Calculated properties

crystal & method & remark & reaction energy for dissociation at 0 K [eV] \\
\hline
the gas-phase dissociation HfHF3⁺ → HfF3 + H⁺ & ωB97M-V//ωB97X-D3(BJ) & not checked against measurements & 5.75 \\
gas-phase dissociation GaCl(NMe3)⁺ → Ga(NMe3) + Cl⁺ & ωB97M-V//ωB97X-D3(BJ) & not checked against measurements & 10.14 \\
CO elimination from gaseous MoCl₂(CO)₃⁺ yielding MoCl₂(CO)₂⁺ & ωB97M-V//ωB97X-D3(BJ) & not checked against measurements; far from the other functionals & 1.05 \\
gas-phase dissociation Hf(MeCp)2Me(OMe)⁻ → Hf(MeCp)2Me⁻ + OCH3 & ωB97M-V//ωB97X-D3(BJ) & not checked against measurements; more diffuse functions might bind the anion more; the ion is at best metastable & 4.13 \\
CO + H⁺ dissociation channel of isolated HCO⁺ & ωB97M-V//ωB97X-D3(BJ) & not checked against measurements & 5.87 \\
gas-phase dissociation YHEt2⁺ (rearranged) → YEt2 + H⁺ & ωB97M-V//ωB97X-D3(BJ) & not checked against measurements & 9.36 \\
gas-phase dissociation MoCp(allyl)⁻ → MoCp + allyl⁻ & ωB97M-V//ωB97X-D3(BJ) & not checked against measurements; a ground state's spin is unsure & 3.95 \\
gas-phase dissociation TiF4(OH2)⁺ (in loosely held pieces) → TiF4⁺ + H2O & ωB97M-V//ωB97X-D3(BJ) & not checked against measurements; DFT may falsely share the charge between the ion's pieces & 3.05 \\